(001)-oriented TaW2 surface (space group Fmmm), 20.2 Å film by PBE -> DOS near EF (about ±0.2 eV) 0.537 states/eV per atom
VNi2, (010) film, about 7 Å thick, with Mo for the outermost V by AM05 -> DOS near EF (about ±0.2 eV) 1.263 states/eV per atom
1T-TiTe2 (space group P-3m1), sheet, 4 layers by r²SCAN+D3(BJ)-ATM -> DOS near EF (about ±0.2 eV) 0.381 states/eV per atom
(001)-oriented FeSi-type manganese silicide surface, 6.8 Å film by PBEsol -> DOS near EF (about ±0.2 eV) 0.611 states/eV per atom, spin polarization near the Fermi level -30.58 %, maximum local spin moment 2.839 μ_B
CoNiGeSi (space group P21), (001) surface, 9.2 Å film by PBE -> DOS near EF (about ±0.2 eV) 0.484 states/eV per atom
α-ZrSi (space group Pnma), (100) surface, 10.4 Å film by PBEsol -> DOS near EF (about ±0.2 eV) 0.542 states/eV per atom
TiSSe (space group P63mc) by LDA (remark: doubtful) -> DOS near EF (about ±0.2 eV) 0.278 states/eV per atom
(110)-oriented α′-CoFe surface, 5.9 Å film by PBEsol -> DOS near EF (about ±0.2 eV) 0.765 states/eV per atom, maximum local spin moment 2.816 μ_B
TiNiSi2, film, in (100) orientation,, about 8 Å thick (on the ordered crystal's own axes) by PBE -> DOS near EF (about ±0.2 eV) 0.451 states/eV per atom
alpha-Ta2C (space group P-3m1), (10-10) surface, 8.0 Å film by LDA -> DOS near EF (about ±0.2 eV) 0.803 states/eV per atom
(110)-oriented B11 TiAg surface, 8.1 Å film by r2SCAN -> DOS near EF (about ±0.2 eV) 1.098 states/eV per atom
Co9Cu (space group Amm2), (010) surface, 6.3 Å film by PBE -> DOS near EF (about ±0.2 eV) 1.126 states/eV per atom, spin polarization near the Fermi level -77.12 %, maximum local spin moment 1.944 μ_B
rock-salt tantalum monocarbide by revPBE -> DOS near EF (about ±0.2 eV) 0.321 states/eV per atom, mean Fermi speed 9.461 10⁵ m/s
(11-20)-oriented WCr2P3 surface (space group P-6m2), 6.2 Å film by PBEsol (remark: doubtful) -> DOS near EF (about ±0.2 eV) 1.017 states/eV per atom
HfFeGe (space group P-62m) by r2SCAN -> DOS near EF (about ±0.2 eV) 0.646 states/eV per atom
(001)-oriented Fe2NiO3 surface (space group I4/mmm), 6.5 Å film by PBE (remark: doubtful) -> DOS near EF (about ±0.2 eV) 0.853 states/eV per atom
(100)-oriented Nb4CN2 surface (space group I-4m2), 6.6 Å film by PBEsol -> DOS near EF (about ±0.2 eV) 0.530 states/eV per atom
WN (tungsten mononitride), film, in (11-20) orientation,, about 7 Å thick, with Ta for the outermost W by LDA -> DOS near EF (about ±0.2 eV) 0.493 states/eV per atom
(110)-oriented AuIn4 surface (space group Ccce), 5.6 Å film by PBEsol (remark: doubtful) -> DOS near EF (about ±0.2 eV) 0.577 states/eV per atom
(110)-oriented TiVC2 surface (space group P4/mmm), 16.8 Å film by PBEsol -> DOS near EF (about ±0.2 eV) 0.370 states/eV per atom
WMo (space group Imma) by PBEsol -> DOS near EF (about ±0.2 eV) 0.524 states/eV per atom, mean Fermi speed 7.130 10⁵ m/s
(110)-oriented KIn3 surface (space group Fm-3m), 10.7 Å film by PBE (remark: doubtful) -> DOS near EF (about ±0.2 eV) 0.482 states/eV per atom
(100)-oriented PtPdGe2 surface (space group Pmn21), 3.7 Å film by r2SCAN -> DOS near EF (about ±0.2 eV) 0.366 states/eV per atom
(001)-oriented FeB-type hafnium monosilicide surface, 10.5 Å film by PBE -> DOS near EF (about ±0.2 eV) 0.622 states/eV per atom
sudovikovite (platinum(IV) selenide) by optB88-vdW -> DOS near EF (about ±0.2 eV) 0.193 states/eV per atom
(010)-oriented TiVS2 surface (space group Pmc21), 5.8 Å film by LDA -> DOS near EF (about ±0.2 eV) 0.849 states/eV per atom
VSe2 (vanadium(IV) selenide) (space group P-3m1), 2D sheet, 4 layers by vdW-DF-cx (remark: not the ground state) -> DOS near EF (about ±0.2 eV) 0.778 states/eV per atom, spin polarization near the Fermi level -0.30 %, maximum local spin moment 0.109 μ_B
(100)-oriented PdPt surface (space group P4/nmm), 8.2 Å film by PBE -> DOS near EF (about ±0.2 eV) 2.015 states/eV per atom
(001)-oriented CaAg surface (space group Cmcm), 11.7 Å film by LDA -> DOS near EF (about ±0.2 eV) 0.696 states/eV per atom
YPdGe (space group F-43m) by PBEsol -> DOS near EF (about ±0.2 eV) 1.164 states/eV per atom, mean Fermi speed 2.528 10⁵ m/s
Co2HfSi2 (space group I4/mmm), (100) surface, 3.7 Å film by PBE -> DOS near EF (about ±0.2 eV) 0.861 states/eV per atom
(100)-oriented Ba3Al2Si2 surface (space group Immm), 10.6 Å film by PBE -> DOS near EF (about ±0.2 eV) 0.857 states/eV per atom